Calculated properties

Compound, Case, Functional, Remark, Result
a-CaMgSi2O6, "reaction Si-O + NH3 → Si-NH2 + H-O of one molecule with one Si-O bond, at one 1.65 Å bond picked for a low product, with the attacked Si bonded to 4 O, and the leaving O to 1 Si and 2 Mg at angles of 113° and 125° to the bond, in the product", r2SCAN+rVV10, a learned potential made the glass; other bonds change too, distance between the attacked Si and the leaving O 3.25 angstrom; Si–N_mol distance at the attacked Si 1.76 angstrom; r(N_mol···H_transferred) 2.78 angstrom; distance between the leaving O and the transferred H 0.97 angstrom
densified amorphous SiO2, "reaction Si-O + NH3 → Si-NH2 + H-O of one molecule with one Si-O bond, at one 1.64 Å bond picked for a low transition state, with the attacked Si bonded to 4 O, and the leaving O to 2 Si at an angle of 122° to the bond, with the molecule beside it, before it reacts", r2SCAN+rVV10, the glass is a bond-switching model, distance between the attacked Si and the leaving O 1.69 angstrom; Si–N_mol distance at the attacked Si 2.05 angstrom; r(N_mol···H_transferred) 1.02 angstrom; distance between the leaving O and the transferred H 2.36 angstrom
borosilicate glass with an atomic ratio B:Si = 4:15 (modeled as Si30B8O72), "reaction Si-O + H2 → Si-H + H-O of one molecule with one Si-O bond, at one 1.62 Å bond picked for a low transition state, with the attacked Si bonded to 4 O, and the leaving O to 1 B and 1 Si at an angle of 136° to the bond, in the product", r2SCAN+rVV10, the glass is a bond-switching model, distance between the attacked Si and the leaving O 3.35 angstrom; r(Si_attacked–H_mol) for the molecule's attacking atom 1.46 angstrom; H(attacking)–H(transferred) distance 1.94 angstrom; distance between the leaving O and the transferred H 0.97 angstrom
a-Y2Si2O7, "reaction Si-O + NH3 → Si-NH2 + H-O of one molecule with one Si-O bond, one 1.61 Å Si–O bond chosen for a low transition state, attacked Si bonded to 4 O, leaving O bonded to 1 Si and 2 Y at 88° and 141° to the bond, in the product", r2SCAN+rVV10, a learned potential made the glass; other bonds change too; the attacked bond doesn't fully break, distance between the attacked Si and the leaving O 1.82 angstrom; Si–N_mol distance at the attacked Si 1.89 angstrom; r(N_mol···H_transferred) 3.18 angstrom; distance between the leaving O and the transferred H 0.98 angstrom
a-HfSiO4, "reaction Si-O + HBr → Si-Br + H-O of one molecule with one Si-O bond, at one 1.6 Å bond picked for a low transition state and for a low product, with the attacked Si bonded to 4 O, and the leaving O to 2 Si at an angle of 130° to the bond, in the product", r2SCAN+rVV10, a learned potential made the glass; the attacked bond doesn't fully break, distance between the attacked Si and the leaving O 1.85 angstrom; Si–Br_mol distance at the attacked Si 2.27 angstrom; r(Br_mol···H_transferred) 3.01 angstrom; distance between the leaving O and the transferred H 1.00 angstrom
amorphous MgSiO3, "reaction Si-O + H2 → Si-H + H-O of one molecule with one Si-O bond, at one 1.56 Å bond picked for a low transition state, with the attacked Si bonded to 4 O, and the leaving O to 1 Si and 1 Mg at an angle of 144° to the bond, with the molecule beside it, before it reacts", r2SCAN+rVV10, a learned potential made the glass, distance between the attacked Si and the leaving O 1.56 angstrom; r(Si_attacked–H_mol) for the molecule's attacking atom 3.70 angstrom; H(attacking)–H(transferred) distance 0.75 angstrom; distance between the leaving O and the transferred H 2.79 angstrom